Simulation summary

| Compound | Space group | Case | Theory | Remark | Result |
|---|---|---|---|---|---|
| AlAs₃In₅Sb₃ | P3m1, trigonal | - | r²SCAN | - | formation energy from the elements -0.30 eV/atom |
| InLa₂N | P6₃/mmc, hexagonal | - | r²SCAN | - | average volume per atom 25.8 Å³/atom |
| InTi₃ | Pm3̄m, cubic | - | HSE | doubtful | avg. Fermi velocity v_F 3.105 10⁵ m/s |
| ordered Sn₀.₂₅Ge₀.₁₂₅Si₀.₆₂₅ | P3m1, trigonal | - | r²SCAN | - | formation energy from the elements 0.15 eV/atom |
| CsYHgBr6 | P312 | - | GW (G0W0@PBE) | - | theoretical minimum direct energy gap 3.983 eV |
| Ga₃N₄Y | Pmm2, orthorhombic | - | HSE | - | theoretical minimum direct energy gap 2.888 eV |
| ordered Zr₀.₅Ti₀.₅ | P3̄m1, trigonal | 4/4 superlattice | PBEsol+DMFT | - | theoretical E_gap 0.00 eV |
| ordered Hg₀.₇₅Zn₀.₂₅Se | R3m, rhombohedral | - | HSE | - | theoretical minimum direct energy gap 0.194 eV |
| Se₄Ta₅V | Cmmm, orthorhombic | - | r2SCAN+rVV10 | - | average volume per atom 18.8 Å³/atom |
| BiFO₂Pb | P2₁/m, monoclinic | uniaxially strained by -0.75% along [001] | HSE | - | theoretical minimum direct energy gap 3.414 eV |
| As₂BeK₃Rb | R3m, rhombohedral | keeping the K₃RbBeP₂ lattice | mTASK | - | theoretical minimum direct energy gap 3.995 eV |
| Co₂PbSc | Fm3̄m, cubic | - | v2-sregTM | - | theoretical E_gap 0.00 eV |